We ran PBE0 on AuCuB2S4 (#1) (remark: doubtful: it includes the strain energy of another functional's geometry) and found that its ΔH_mix relative to CuBS2 (P21) and AuBS2 (P21) is 3.821 meV atom⁻¹.